Crystal; System; Theory; Remark; Result
Al(CH₃)₃ on acac-precovered Rh(211) (1.7 acac/nm²); 1.78 nm² cell, acac: acetylacetonate; rev-vdW-DF2; "this method missed its lab check on clean surfaces; an adsorbed state may be short-lived; it may split as it lands"; adsorption energy (negative if bound) -2.54 eV
HI adsorbed on Al-terminated Al3Ta(110) precovered with 6.5 I per nm²; 1.4 nm² cell; RPBE//rev-vdW-DF2; "the same calculation in rev-vdW-DF2 missed its lab check on clean surfaces; the layer has a lower arrangement that the search missed"; adsorption energy (negative if bound) 0.05 eV
octafluorocyclobutane adsorbed on chlorinated monoclinic HfO2(-111), with 2.3 terminal Cl and 6.9 bridging Cl per nm²; adsorbed as the whole molecule, 0.76 per square nanometre; rev-vdW-DF2//r2SCAN+rVV10; not checked against measurements; adsorption energy (negative if bound) -0.28 eV
SiI₃N(CH₃)₂ on the Si/Ti-terminated C54 TiSi₂(131) surface (a < b < c setting); -; optB88-vdW//rev-vdW-DF2; "the same calculation in rev-vdW-DF2 missed its lab check; an adsorbed state has a lower form, perhaps behind a barrier; some starts fell apart, so it may be short-lived"; "adsorption energy (negative if bound) -1.96 eV; formation energy (against CH4(g), NH3(g), SiH4(g), HI(g) and H2(g)) -2.72 eV"